Computed values

According to DD-PBE0 on HSE06 geometries, Lu on Hf's site next to Ti on Hf's site in monoclinic HfO2 [P21/c] (charge +2, spin 3/2, about C1 symmetry, nucleus: O with 3 Hf at 2.03 to 2.19 Å, 4.03 Å from the atom with the most spin) has an isotropic ¹⁷O hyperfine coupling a of -5.01 MHz, an axial ¹⁷O hyperfine coupling b (A∥ = a + 2b) of -4.75 MHz, a quadrupole coupling eQVzz/h of ¹⁷O of -1.59 MHz and a net spin on the atom (in its Voronoi cell) of 0.092 electrons.